First-principles data

Q: What does PBEsol ΔSCF on r2SCAN+rVV10 geometries give for a surface Si atom (bonded to 3 O, and to O of the adsorbate; 1.6 Å below the adsorbate-free surface's top heavy atom) beside reacted Hf(OEt)4 (split into C6H15HfO3 (on O) and C2H5O (on Si)) on OH-terminated amorphous SiO₂ (4.1 OH nm⁻²) (adsorption density 0.34 nm⁻²) (remark: its lab check passed, but had no case like this; one small patch, and a learned potential made the glass; the surface is metastable, as it has a lower form; other products may be lower)?
A: The Si 2p3/2 core-level binding energy (CLBE, from the surface's pre-adsorption vacuum level, aligned to one measured peak) is 108.57 eV and the Si 2p3/2 binding energy shift relative to the substrate peak is -0.02 eV.

Q: What does DFT (r2SCAN) give for tetragonal P42/nmc ZrO₂ with Ag substituting 6.25% of the cation sites and charge-compensating vacancies on 4.69% of the O sites (zero stress, one Zr₃₀Ag₂O₆₁ special quasirandom structure (SQS)) (remark: not checked against measurements; the tetragonal cell is distorted, and is tetragonal only on average)?
A: The mean electronic dielectric constant is 4.99.

Q: What does DFT (r2SCAN) give for an O atom (bonded to 3 In and 1 Ga; 3.49 Å from the defect) at interstitial H (charge +1; as a hydroxyl; nearest metals In at 2.4 Å, In at 2.6 Å, Ga at 2.6 Å, Ga at 2.6 Å and Zn at 2.7 Å) in amorphous indium gallium zinc oxide with an atomic ratio of In:Ga:Zn = 3:2:1 (remark: not checked against measurements; a learned potential made the glass; without the cell's charged background, about 0.2 eV higher per unit of positive charge; with the core hole its sign may differ)?
A: The O 1s XPS binding energy shift (initial-state approximation) referenced to the mean of all O sites in the defect-free film is 0.07 eV and the O 1s binding energy shift in the initial-state approximation, relative to the same atom without the defect is 0.04 eV.

Task: estimate the r2SCAN+rVV10 result for tetragonal P42/nmc ZrO₂ with Li substituting 6.25% of the cation sites and charge-compensating vacancies on 4.69% of the O sites (zero stress, one Zr₃₀Li₂O₆₁ special quasirandom structure (SQS)) (remark: this method missed its lab check; linear only in small fields).
Answer: mean strain-clamped static permittivity, electronic plus ionic 37.4, lowest principal static κ at fixed strain 23.6, second-largest principal static permittivity at constant strain 32.7 and largest principal static relative permittivity ε^S 55.9

Q: What does hybrid DFT (HSE06) give for Hf replacing Al in Al₇GaN₈ [No. 8] (ordered alloy, Wyckoff position 4b, coordinated by 4 N at an average distance of 1.89 Å) (remark: a charge may not be stable; a lower state may be missing; a further charge may be stable; this method missed its lab check)?
A: The minimum stable charge q_min is -2 e.

Q: What does PBE0-D3(BJ)//ωB97X-D3(BJ) give for gas-phase dissociative attachment (e + Zr(NCO)₄ → NCO⁻ + Zr(NCO)₃) (remark: not checked against measurements)?
A: The thermochemical threshold E_th(0 K) is 1.70 eV.

Q: What does r2SCAN+rVV10//rev-vdW-DF2 give for the reaction CH3CH2CHCH2* → CH3CHCHCH2* + H* on Rh(211) (remark: the same calculation in rev-vdW-DF2 missed its lab check; the slab's lower magnetic state isn't used)?
A: The reaction barrier measured from the adsorbed reactant is 0.15 eV and the E_TS relative to the gas-phase reactant is -1.97 eV.

Q: What does DFT (r2SCAN) give for ordered Cd-for-Ga substitution (1 per 8 Ga sites) in GaAs [No. 216] (charge-neutral Ga₇CdAs₈ cell with F4̄3m symmetry, under [111] uniaxial tensile stress, remaining stresses zero)?
A: The Ga-As bond length (most elongated bond of this type) under a tensile strain of 0% is 2.484 Å, the Ga-As bond length (most elongated bond of this type) under a tensile strain of 1% is 2.498 Å, the Ga-As bond length (most elongated bond of this type) under a tensile strain of 2.5% is 2.520 Å, the Ga-As bond length (most elongated bond of this type) under a tensile strain of 5% is 2.564 Å, the Ga-As bond length (most elongated bond of this type) under a tensile strain of 7.5% is 2.619 Å and the Ga-As bond length (most elongated bond of this type) under a tensile strain of 10% is 2.686 Å.

Task: estimate the PBEsol at r2SCAN's lattice result for C at an interstitial site in β-Si₃N₄ [No. 176] (charge +3, Cs symmetry, local vibrational mode: the 3rd highest of 3, in a phonon gap) (remark: its lab check passed, but had no case like this; may lie within the host's longitudinal optical band).
Answer: harmonic vibrational frequency 747 cm⁻¹

Task: estimate the r2SCAN on r2SCAN+rVV10 geometries result for a free-standing HfO₂ slab (parent phase: polar orthorhombic Pca21, orientation: (101), cation layers: 8) (c as the polar axis, H⁺ adsorbed on the negative surface and O exchanged for N on the positive surface, 1 of each per cell of area 36 Å²) (remark: not checked against measurements).
Answer: surface energy γ (mean of both faces, relative to the crystal and free NH3 and H2O at 0 K) 2.10 J m-2, energy with respect to the bulk monoclinic (P21/c) phase and isolated NH₃ and H₂O molecules at 0 K 657.4 meV per cation, energy of the uncleaved crystal above the bulk monoclinic phase (space group P21/c) 61.7 meV per cation and ΔE_rxn per surface charge pair for bare slab + NH₃ → modified slab + H₂O -0.001 eV

Task: estimate the r2SCAN+rVV10 result for the reaction SnCl4(g) → SnCl3* + Cl* (dissociative adsorption) at two bonded surface atoms (bare Ge and bare Ge) on otherwise H-covered Ge(110) (1.36 nm² cell) (remark: not checked against measurements).
Answer: reaction energy from separated reactants to product -2.43 eV

Q: What does HSE06 on r2SCAN geometries give for an O atom (bonded to 2 In and 2 Ga at 1.87 to 2.28 Å) in amorphous indium gallium zinc oxide with an atomic ratio of In:Ga:Zn = 2:2:1 (quenched structure 8, no defects) (remark: such values missed their lab check; a learned potential made the glass)?
A: The C_Q (e²qQ/h) of ¹⁷O is 2.54 MHz.